Task: estimate the LDA result for Sn substituting for In (12-fold site) in In3Ga2 [I4/mmm] (1 in 15) (remark: doubtful).
Answer: near-Fermi-level density of states (DOS, window half-width ≈ 0.4 eV) 0.409 states/eV per atom

Task: estimate the r2SCAN result for N substituting for C in HfC [I4/mmm] (under +1% of biaxial strain in the (001) plane, 25% N).
Answer: near-Fermi-level density of states (DOS, window half-width ≈ 0.4 eV) 0.157 states/eV per atom

Q: What does PBEsol give for the (100) surface of ZrTiGe2Si2 [C2] (4.4 Å film)?
A: The vacuum work function is 4.16 eV.

Task: estimate the r2SCAN result for GeSi2N4 [Pm, monoclinic] (remark: doubtful: it includes the strain energy of another functional's geometry).
Answer: E_f -0.88 eV/atom